Computed values

Experimentally, ZrO2 (P42/nmc) has a band gap of 5.8 eV (tetragonal). tetragonal ZrO₂ was studied in LDA, where its calculated band gap equals 3.89 eV.

Within GGA-PBEsol, an atomically thin sheet of Ge₂PBr (strained -1% along both in-plane axes) is found to have an ionization potential of 5.26 eV.

ScLuO3 (P3m1) (+2.4% biaxial strain in the (0001) plane, other dimensions held) was studied in GGA-PBE, where its energy relative to the unstrained cell equals 16.61 meV/atom and its mean in-plane stress, positive in tension equals 8.521 GPa.

HfSiO₄ (R3̄m, no. 166) was studied in optB86b-vdW, where its hole mass (harmonic mean over directions) equals 0.953 m_e.

LaYO₃ (P3m1, no. 156) was studied in GGA-PBEsol, where its calculated band gap equals 3.92 eV.

La2Ni7 (R-3m) (+2% biaxial strain in the (0001) plane, other dimensions held) was studied in GGA-PBEsol, where its density of states within about 0.4 eV of the Fermi level equals 0.965 states/eV per atom, its energy relative to the unstrained cell equals 10.36 meV/atom and its mean in-plane stress, positive in tension equals 5.765 GPa.

CoNiTi₂O₆ (R3, no. 146) (+1.5% strain applied along the [0001] axis) was studied in rigid-ion Morse (force field), where its volume equals 10.6 Å³/atom.

SrCaSn₂O₆ (P4/mmm, no. 123) (at the lattice parameters of SrPbSn₂O₆) was studied in mBJ (remark: doubtful), where its hole mass (harmonic mean over directions) equals 1.274 m_e.